First-principles data

Crystal & Case & Method & Remark & Energy of the transition state relative to the gas-phase reactant [eV] \\
\hline
dissociation of adsorbed AlH$_{3}$(N(CH$_{3}$)$_{3}$) into adsorbed AlH$_{3}$ and adsorbed N(CH$_{3}$)$_{3}$ on Ru(0001) with 9.8 O nm⁻² preadsorbed & in-plane cell area 1.02 nm² & rev-vdW-DF2 & this method missed its lab check on clean surfaces' barriers; the barrier may be too high, as the path starts above the reactants' lowest state; any barrier to entering the layer is left out & -2.04 \\
dissociation of adsorbed HI into adsorbed H and I on Mo(110) with 6.2 preadsorbed Br atoms per nm² & in-plane cell area 1.12 nm² & rev-vdW-DF2 & this method missed its lab check on clean surfaces' barriers; any barrier to entering the layer is left out; the saddle is mainly another motion than the bond's breaking & -0.51 \\
the reaction H2O2* → 2 OH* on Rh(111) precovered with 1.9 (MeCp) per nm² & 1.57 nm² cell & r2SCAN+rVV10//rev-vdW-DF2 & the same calculation in rev-vdW-DF2 missed its lab check on clean surfaces' barriers; any barrier to entering the layer is left out; the slab's lower magnetic state isn't used & -0.73 \\
reaction Ir(MeCp)(chd)* → Ir(cyclo[C(CH2)CHCHCHCH])(chd)* + H* on Ir(111) precovered with 5.6 CO per nm² & 1.61 nm² cell, chd: 1,3-cyclohexadiene & RPBE//rev-vdW-DF2 & any barrier to entering the layer is left out & 1.86 \\